First-principles data

Bi1 Ca2 Sb1 [R3m], (11-20) surface, 9.8 Å film | HSE06 hybrid DFT | ionization energy 4.06 eV
Co4 Ir1 Ni3 [P3m1] | r2SCAN meta-GGA | formation energy 0.05 eV/atom
Cu1 In3 Ni1 [P3m1], Zn replacing In (next to 3 Cu, 6 In and 2 Ni), 1 in 18 | r2SCAN meta-GGA | lattice constant a 4.435 Å | lattice constant c 5.281 Å | mean distance from the doped site to its 11 nearest neighbours 2.873 Å | change in volume per atom -1.406 %
SrCa5O6 [C2/m], Bi substituting for Ca (site 1 of 3), 1 in 15 | r2SCAN meta-GGA | net spin moment of the cell 1 μB | largest spin moment on one atom 0.193 μB
As1 S1 Sc2 [R-3m] | DFT (PBEsol) | density of states within about 0.2 eV of the Fermi level 0.375 states/eV per atom | mean Fermi velocity 6.133 10⁵ m/s
Al2 In1 N3 Zr6 [Cmcm] | PET-OMat-S (machine-learned potential) | transverse speed of sound in a polycrystal 3.499 km/s | elastic Debye temperature 450.5 K
ordered Hf0.8Zr0.2C [I4/mmm], (110) surface, 4.6 Å film | HSE06 hybrid DFT (remark: doubtful: it includes the strain energy of another functional's geometry) | surface energy 1.88 J/m2
Hg5 S3 Se3 Zn1 [P3m1], Cl replacing S (site 3 of 3), 1 in 9 | HSE06 hybrid DFT | calculated gap between filled and empty levels 0.000 eV
MgAs2 [I4122], Be substituting for Mg, 1 in 16 | HSE06 hybrid DFT (remark: doubtful: it includes the strain energy of another functional's geometry) | substitution energy 1.30 eV
CsVAs2S7 [C2] | TM | largest spin moment on one atom 1.726 μB
Fe8 Mg1 Ta3 [P3m1], neutral vacant Ta site (next to 12 Fe, 3 Mg and 1 Ta), 36-atom cell | r2SCAN meta-GGA | density of states within about 0.4 eV of the Fermi level 0.776 states/eV per atom | spin polarisation near the Fermi level -6.09 % | net spin moment of the cell 47.57 μB | largest spin moment on one atom 2.577 μB
zinc blende gallium bismide | HSE06 hybrid DFT | calculated band gap 0.00 eV
Mg2YAu [F-43m], Ca substituting for Y, 1 in 8 | optPBE-vdW | substitution energy 0.42 eV
Ga2 Li2 Se1 Te3 [C2] | TASK | mean electron effective mass 0.59 m_e
beta-K2SO4-type dibarium silicate | HSE06 hybrid DFT | calculated widest gap near the Fermi level 6.419 eV | calculated gap between filled and empty levels 6.419 eV
monoclinic aluminium niobate, P replacing O (site 1 of 4), 1 in 32 | r²SCAN+D3(BJ)-ATM | net spin moment of the cell 1 μB | largest spin moment on one atom 0.423 μB